Relaxed structures from a DFT study of the step GeCl4(g) → GeCl3* + Cl* (at two bonded surface atoms (bare Si and bare Si)) on otherwise H-covered Si(110)

They can include metastable forms, forms that only their symmetry keeps from distorting, and reference structures, such as a clean host or a free molecule. Many lattices were held, and may come from another functional. Learned potentials proposed many of the starting structures, and made any amorphous part.

A slab (4 Cl, 1 Ge, 22 H and 60 Si atoms), relaxed in r2SCAN+rVV10 with the first 24 atoms held:
87
Lattice="11.5311 0 0 0 10.8716 0 0 0 22" pbc="T T F"
H 0 0.499 4.75
H 3.844 0.499 4.75
H 7.687 0.499 4.75
H 1.922 3.578 4.75
H 5.766 3.578 4.75
H 9.609 3.578 4.75
H 0 5.934 4.75
H 3.844 5.934 4.75
H 7.687 5.934 4.75
H 1.922 9.014 4.75
H 5.766 9.014 4.75
H 9.609 9.014 4.75
Si 0 1.359 5.967
Si 3.844 1.359 5.967
Si 7.687 1.359 5.967
Si 1.922 2.718 5.967
Si 5.766 2.718 5.967
Si 9.609 2.718 5.967
Si 0 6.795 5.967
Si 3.844 6.795 5.967
Si 7.687 6.795 5.967
Si 1.922 8.154 5.967
Si 5.766 8.154 5.967
Si 9.609 8.154 5.967
Si 0.001 0 7.879
Si 3.845 0.001 7.893
Si 1.927 4.078 7.878
Si 5.762 4.08 7.876
Si 9.607 4.082 7.874
Si 0.002 5.432 7.876
Si 3.844 5.438 7.884
Si 7.685 5.437 7.881
Si 1.924 9.516 7.87
Si 5.764 9.511 7.879
Si 9.609 9.513 7.878
Si 7.685 10.868 7.874
Si -0.001 1.375 9.786
Si 3.845 1.357 9.83
Si 7.682 1.364 9.783
Si 1.929 2.722 9.798
Si 5.76 2.722 9.795
Si 9.603 2.719 9.784
Si 0.003 6.791 9.791
Si 3.846 6.789 9.813
Si 7.687 6.791 9.806
Si 5.765 8.15 9.795
Si 1.925 8.15 9.774
Si 9.612 8.151 9.794
Si -0.001 0.027 11.702
Si 7.688 0.004 11.693
Si 1.933 4.075 11.717
Si 5.758 4.084 11.714
Si 9.607 4.068 11.703
Si 7.692 5.432 11.731
Si 11.528 5.419 11.702
Si 1.898 9.518 11.675
Si 5.781 9.496 11.719
Si 9.618 9.53 11.698
Si 3.839 5.461 11.766
Si 3.846 10.835 11.754
Si 7.723 1.348 13.617
Si 0.006 1.369 13.635
Si 1.92 2.725 13.646
Si 5.792 2.682 13.607
Si 9.621 2.719 13.621
Si 7.708 6.815 13.63
Si 11.509 6.793 13.592
Si 5.784 8.149 13.64
Si 1.86 8.169 13.57
Si 9.613 8.166 13.6
Si 3.843 1.364 13.669
Si 3.81 6.873 13.67
H 1.717 9.099 14.721
H 7.747 0.448 14.803
H 11.529 0.485 14.837
H 1.934 3.637 14.823
H 9.605 3.594 14.83
H 11.521 5.943 14.82
H 9.635 9.028 14.82
H 5.864 9.073 14.808
H 3.739 6.035 14.897
H 7.783 5.981 14.86
Cl 5.754 3.955 15.251
Ge 3.918 0.492 15.974
Cl 3.58 9.327 16.623
Cl 5.802 0.912 16.938
Cl 2.437 1.612 17.085

A slab (4 Cl, 1 Ge, 22 H and 60 Si atoms), relaxed in rev-vdW-DF2 with the first 24 atoms held:
87
Lattice="11.5311 0 0 0 10.8716 0 0 0 22" pbc="T T F"
H 0 0.499 4.75
H 3.844 0.499 4.75
H 7.687 0.499 4.75
H 1.922 3.578 4.75
H 5.766 3.578 4.75
H 9.609 3.578 4.75
H 0 5.934 4.75
H 3.844 5.934 4.75
H 7.687 5.934 4.75
H 1.922 9.014 4.75
H 5.766 9.014 4.75
H 9.609 9.014 4.75
Si 0 1.359 5.967
Si 3.844 1.359 5.967
Si 7.687 1.359 5.967
Si 1.922 2.718 5.967
Si 5.766 2.718 5.967
Si 9.609 2.718 5.967
Si 0 6.795 5.967
Si 3.844 6.795 5.967
Si 7.687 6.795 5.967
Si 1.922 8.154 5.967
Si 5.766 8.154 5.967
Si 9.609 8.154 5.967
Si 0.001 0.003 7.891
Si 3.846 0.004 7.906
Si 7.685 -0.001 7.887
Si 1.928 4.075 7.89
Si 5.763 4.077 7.889
Si 9.607 4.079 7.887
Si 0.002 5.435 7.889
Si 3.845 5.442 7.898
Si 7.685 5.441 7.895
Si 1.924 9.513 7.883
Si 5.765 9.508 7.892
Si 9.609 9.509 7.892
Si -0.001 1.374 9.81
Si 7.682 1.361 9.808
Si 1.929 2.724 9.821
Si 5.761 2.725 9.82
Si 9.603 2.722 9.81
Si 0.003 6.788 9.816
Si 3.846 6.786 9.839
Si 7.687 6.788 9.832
Si 1.925 8.151 9.798
Si 5.765 8.152 9.82
Si 9.612 8.153 9.82
Si 3.846 1.355 9.853
Si -0.001 0.033 11.739
Si 7.689 0.008 11.73
Si 9.607 4.063 11.743
Si 11.527 5.423 11.74
Si 1.895 9.514 11.709
Si 9.62 9.527 11.735
Si 1.933 4.073 11.752
Si 5.758 4.083 11.75
Si 7.694 5.437 11.772
Si 3.838 5.466 11.804
Si 5.783 9.492 11.758
Si 3.846 10.835 11.786
Si 11.509 6.791 13.648
Si 1.86 8.177 13.624
Si 7.725 1.34 13.674
Si 0.007 1.364 13.69
Si 3.839 1.366 13.71
Si 1.916 2.735 13.7
Si 5.793 2.681 13.654
Si 9.621 2.723 13.679
Si 7.71 6.813 13.687
Si 3.808 6.87 13.724
Si 5.784 8.152 13.695
Si 9.614 8.174 13.656
H 1.719 9.126 14.775
H 7.744 0.423 14.863
H 0.001 0.46 14.893
H 9.606 3.617 14.891
H 1.934 3.664 14.879
H 11.523 5.921 14.878
H 7.79 5.959 14.918
H 5.862 9.094 14.864
H 9.638 9.058 14.876
H 3.731 6.012 14.954
Cl 5.748 3.974 15.305
Ge 3.908 0.478 16.033
Cl 3.578 9.295 16.703
Cl 5.807 0.917 17.008
Cl 2.404 1.609 17.14

A slab (4 Cl, 1 Ge, 22 H and 60 Si atoms), relaxed in PBEsol with the first 24 atoms held:
87
Lattice="11.5311 0 0 0 10.8716 0 0 0 22" pbc="T T F"
H 0 0.499 4.75
H 3.844 0.499 4.75
H 7.687 0.499 4.75
H 1.922 3.578 4.75
H 5.766 3.578 4.75
H 9.609 3.578 4.75
H 0 5.934 4.75
H 3.844 5.934 4.75
H 7.687 5.934 4.75
H 1.922 9.014 4.75
H 5.766 9.014 4.75
H 9.609 9.014 4.75
Si 0 1.359 5.967
Si 3.844 1.359 5.967
Si 7.687 1.359 5.967
Si 1.922 2.718 5.967
Si 5.766 2.718 5.967
Si 9.609 2.718 5.967
Si 0 6.795 5.967
Si 3.844 6.795 5.967
Si 7.687 6.795 5.967
Si 1.922 8.154 5.967
Si 5.766 8.154 5.967
Si 9.609 8.154 5.967
Si 0.001 0 7.879
Si 3.846 0.002 7.893
Si 1.927 4.077 7.878
Si 5.762 4.079 7.876
Si 9.607 4.082 7.874
Si 0.002 5.433 7.876
Si 3.844 5.439 7.884
Si 7.685 5.438 7.881
Si 1.924 9.516 7.87
Si 5.764 9.511 7.879
Si 9.609 9.512 7.879
Si 7.685 10.868 7.874
Si -0.001 1.374 9.786
Si 3.845 1.356 9.831
Si 7.682 1.363 9.784
Si 1.928 2.721 9.797
Si 5.76 2.72 9.794
Si 9.603 2.718 9.784
Si 0.003 6.792 9.792
Si 3.846 6.788 9.812
Si 7.687 6.791 9.805
Si 5.764 8.15 9.795
Si 1.926 8.15 9.775
Si 9.612 8.151 9.795
Si -0.001 0.026 11.703
Si 7.687 0.004 11.696
Si 1.933 4.074 11.716
Si 5.758 4.085 11.71
Si 9.607 4.067 11.702
Si 7.692 5.433 11.731
Si 11.528 5.419 11.702
Si 1.898 9.516 11.679
Si 5.781 9.495 11.721
Si 9.617 9.528 11.7
Si 3.838 5.46 11.762
Si 3.847 10.835 11.754
Si 7.722 1.348 13.622
Si 0.006 1.367 13.634
Si 1.916 2.727 13.648
Si 5.795 2.689 13.606
Si 9.622 2.718 13.62
Si 7.705 6.812 13.631
Si 11.509 6.791 13.594
Si 5.781 8.146 13.64
Si 1.864 8.163 13.576
Si 9.612 8.163 13.602
Si 3.843 1.374 13.662
Si 3.813 6.865 13.666
H 1.737 9.093 14.749
H 7.734 0.448 14.826
H 0 0.476 14.849
H 1.929 3.641 14.841
H 9.609 3.602 14.84
H 11.519 5.93 14.832
H 9.635 9.035 14.832
H 5.847 9.073 14.826
H 3.753 6.008 14.9
H 7.771 5.961 14.869
Cl 5.764 3.975 15.246
Ge 3.912 0.515 15.968
Cl 3.576 9.347 16.617
Cl 5.801 0.939 16.928
Cl 2.426 1.635 17.075
